DFT results

r2SCAN+U+rVV10 run on LiMo2O4 [Imma, #74] finished: formation energy from the elements = -2.02 eV per atom
hybrid DFT (HSE06) run on Sr3MgGeN4 [Pnna] finished: calculated band gap = 2.61 eV
AMSET without the carriers' screening of phonons (r2SCAN's bands fitted to HSE06's, with spin-orbit coupling) run on RbK2Au3P2 [R-3m] finished: relative contribution of polar optical phonons to hole scattering in the pure crystal at 600 K = 90 %, AMSET peak σS² along the most favorable axis divided by σS² along the least favorable axis at equal p-type doping and 600 K = 1.5, AMSET best-axis power factor S²σ at optimal hole doping at 600 K = 11.5 μW/(cm K²), hole conductivity σ_p from AMSET (10¹⁹ holes/cm³, 600 K) = 12 S/cm, hole mobility at p = 10¹⁹ cm⁻³ and 600 K (AMSET) = 8 cm² V⁻¹ s⁻¹
Meep, on r2SCAN+U run on YCr2AsO8 [Cm], gap: own, wavelength: 365, period: 100, width: 30, height: 150 finished: extinction ratio of the wire grid at 365 nm = 6.3 dB, wire-grid transmission for the passed polarisation at 365 nm = 83 %
DFT (r2SCAN) run on zinc rhodium oxide [Fd-3m, #227] finished: r2SCAN-BTE phonon thermal conductivity at 300 K, maximised over all directions = 52.38 W m-1 K-1
DFT (r2SCAN) run on MgVO3 [Cmcm, #63] finished: formation energy from the elements = -2.81 eV per atom
hybrid DFT (HSE06) run on Ba2Zr7O16 [R-3, #148] finished: calculated minimum direct energy gap = 5.68 eV, calculated E_gap with SO coupling = 5.45 eV
TASK run on BaPd2S4 [P2_1/m, #11] finished: calculated difference between the minimum direct gap and the fundamental gap with the TASK functional = 0.21 eV
r2SCAN+U run on Ba8Y4CuW3O24 [I4/mmm, #139] finished: maximum on-site magnetic moment = 0.71 μB, saturation magnetization = 0.00 T, energy advantage of parallel spin alignment over the best alternative arrangement = -8 meV per magnetic atom
HSE06 with independent particles run on BiMgF6 [R-3, #148] finished: electronic dielectric constant ε_∞ (HSE06, IPA) = 2.53, α_HSE06(193 nm) = 22.94 per μm
hybrid DFT (HSE06) run on sulvanite-type Cu3TaSe4 [P-43m] finished: calculated minimum direct energy gap = 3.10 eV, calculated E_gap with SO coupling = 2.49 eV, volumetric mass density = 6.00 g/cm³, energy relative to competing phases = -127 meV per atom [observed: band gap 2.35 eV (sulvanite)]
DFT (r2SCAN) run on (110) Rh8Ir surface [I4/mmm, #139] finished: E_surf = 2.61 J m-2
r2SCAN+rVV10 run on bismuth tellurobromide [Pmmn, #59] finished: magnetic moment per atom = 0.00 μ_B/atom
PBE0 run on SrZn2O3 [Cmc2_1, #36] finished: calculated minimum direct energy gap = 4.01 eV, volumetric mass density = 5.17 g/cm³, energy relative to competing phases = 9 meV per atom
DFT (r2SCAN) run on Mn4Fe2Ga3 [C2/m, #12] finished: V/N = 13.1 Å3/atom
DFT (r2SCAN) run on germanium disulfide [I-42d, #122] finished: shear modulus of elasticity = 16 GPa, modulus of elasticity = 40 GPa [observed: GeS2 (amorphous): shear modulus 8.9 GPa, Young's modulus 20 GPa]
r2SCAN+rVV10 run on (101) Sr2ZnS3 surface [Pnma, #62] finished: E_surf = 0.76 J m-2
DFT (r2SCAN) run on LiAlO2 [P41212] finished: shear modulus of elasticity = 55 GPa, modulus of elasticity = 139 GPa
DFT (r2SCAN) run on bismuth tungstate [Aea2, #41] finished: ε_∞ = 5.66, lowest zone-center optical phonon frequency = -32 1/cm, wavenumber of the highest vibrational mode at the Brillouin zone center with TO–LO splitting = 989 1/cm
DFT (r2SCAN) run on YTi2O5 [Pmmn, #59] finished: formation energy from the elements = -3.43 eV per atom
r2SCANh run on β-Zr2N2S finished: ε_∞ = 8.07, lowest zone-center optical phonon frequency = 72 1/cm, wavenumber of the highest vibrational mode at the Brillouin zone center with TO–LO splitting = 707 1/cm
DFT (r2SCAN) run on La4Re6O19 [I23] finished: V/N = 12.8 Å3/atom
r2SCAN+U run on Ba2SrY2Cu2PtO10 [C2/m, #12] finished: Λ_50 (r2SCAN+U phonon BTE, 300 K) = 23.7 nm, r2SCAN+U BTE 4ph share of heat-carrying phonon scattering at T = 300 K = 6.9 %
DFT (r2SCAN) run on Sm2Fe4Co13 [R3m] (remark: 4f moments left out) finished: magnetic moment per atom = 1.69 μ_B/atom
DFT (r2SCAN) run on (001) K5Na3Ta5Nb3O24 surface [P1, #1] (remark: may be polar) finished: E_surf = 1.08 J m-2
DFT (r2SCAN) run on Co2Mn3O8 [Pmn2_1, #31] finished: maximum on-site magnetic moment = 2.49 μB, saturation magnetization = 0.27 T, energy advantage of parallel spin alignment over the best alternative arrangement = -93 meV per magnetic atom
DFT (r2SCAN) run on HfZrTi2As2 [I4mm, #107] finished: formation energy from the elements = -1.04 eV per atom
Boltzmann equation in r2SCAN+rVV10 run on Ag4TeS5 [I4/m] finished: mean relative phonon linewidth at 300 K (BTE, r2SCAN) = 11.10 %
DFT (r2SCAN) run on Nb2NiSi2 [C2/m, #12] finished: shear modulus of elasticity = 115 GPa, modulus of elasticity = 292 GPa
DFT (r2SCAN) run on chalcopyrite CuGaS2 [I-42d] finished: volumetric mass density = 4.41 g/cm³, energy relative to competing phases = -69 meV per atom, atomisation energy per atom = 3.86 eV per atom [observed: density 4.35 g/cm³ (gallite, calculated from X-ray cell)]
r2SCAN+rVV10 run on Ga4GeSb2Te [I-42m, #121] finished: lattice thermal conductivity κ_a at 300 K from r2SCAN BTE calculations = 14.02 W m-1 K-1, lattice thermal conductivity along the b axis at 300 K (BTE, r2SCAN) = 14.02 W m-1 K-1, κ_ph ∥ c (300 K, BTE, r2SCAN) = 12.33 W m-1 K-1, Λ_50 at 300 K (phonon BTE, r2SCAN) = 125.4 nm, lattice contribution to the thermal conductivity at 300 K (directional average, single isotope per element, r2SCAN + BTE) = 13.75 W m-1 K-1, 4-phonon to total scattering rate ratio for heat-carrying modes (phonon BTE, r2SCAN, 300 K) = 11.4 %
r2SCAN+rVV10 run on BaCaZr2O6 [I4mm, #107] finished: magnetic moment per atom = 0.00 μ_B/atom